amorphous oxide of Ga and Zn in the atomic ratio 1:1, O atom (bonded to 3 Ga at 1.89 Å), pristine, quenched model 5 / r²SCAN (remark: such values missed their lab check; a learned potential made the glass) / NQCC C_Q for ¹⁷O 4.73 MHz / quadrupolar asymmetry parameter ηQ 0.26
alpha-quartz SiO2 (P3221), S on O's site next to Zr on Si's site, net spin 1 μB at charge +3 and 0 μB at charge +2, in a metastable form at charge +3 / r²SCAN (remark: it has rearranged away from the named sites; an unsure charge correction; one charge would lose its carrier to a band; such energies were too low in their lab check) / classical (Franck-Condon) emission energy for radiative electron capture at charge +3 5.90 eV / vertical valence-band-to-defect transition energy, initial charge +3 0.70 eV
hafnon (hafnium(IV) silicate), Co_{Hf}, total magnetization (μB): 5 for q = 0, 4 for q = -1 / r²SCAN (remark: such values missed their lab check) / effective phonon energy ħΩ in charge state 0, along the 0/-1 configuration coordinate 28 meV / E_rel (q = -1, from the q = 0 geometry) 0.58 eV / S (q = -1, from the q = 0 geometry) 13 / effective phonon energy ħΩ in charge state -1, along the 0/-1 configuration coordinate 29 meV
As-for-Si substitution at the coincidence interface of N-terminated wurtzite AlN(000-1) on tetragonal MoSi2(110), most favorable segregation site, 1 solute per 0.71 nm², supercell with 4:9 surface cells, rotation angle 0.1°, in-plane strains in AlN of -2.8% and -3.1% / r²SCAN (remark: an idealized interface, with no sites tried inside the AlN) / distance from the As solute to the nearest N atom 1.98 Å / distance from the As solute to the nearest Mo atom 2.56 Å / Bader charge of solute As -0.13 e / As solute Voronoi volume 16.6 Å³
reaction chd* → cyclo[CH2CHCHCHCHCH]* + H* on Rh(111) precovered with 7.9 CO per nm², 1.01 nm² cell, chd: 1,3-cyclohexadiene / optB88-vdW//rev-vdW-DF2 (remark: not checked against measurements) / reaction energy for separately adsorbed reactants and products -0.22 eV
amorphous indium gallium zinc oxide with an atomic ratio of In:Ga:Zn = 5:1:6, O atom (bonded to 2 In and 1 Ga; 3.83 Å from the defect) at an O vacancy holding one H (charge -1; as H on metal; the missing O was bonded to 2 In and 2 Zn; nearest metals Zn at 2.0 Å, In at 2.0 Å, Zn at 2.2 Å, In at 2.4 Å and Zn at 3.1 Å) / HSE06 on r2SCAN geometries (remark: such values missed their lab check; a learned potential made the glass; it may ionize in a larger cell; metals trap two of the electrons, and in HSE06 such forms are almost never as stable as charge +1) / NQCC C_Q for ¹⁷O 4.85 MHz
a single Mo adatom on Al(111) under 1.5% of biaxial tension / r2SCAN+rVV10 (remark: not checked against measurements; functionals disagree on its spin) / hopping diffusion barrier E_hop along the lowest-barrier direction 0.113 eV
hafnium zirconate (HfZrO4) (Pc, #7), C_{O}-Ta_{Hf} pair, polar orthorhombic phase, Hf and Zr in alternate (001) planes, charge 0, spin 1/2, on the O site with 2 Hf and 1 Zr at a mean 2.11 Å, about C1 symmetry, nucleus: Ta with 1 C at 1.97 Å and 6 O at 2.04 to 2.26 Å, part of the defect, 1.97 Å from the atom with the most spin / r2SCAN on HSE06 geometries (remark: this charge is never the stable one) / Voronoi spin population of the atom 0.063 electrons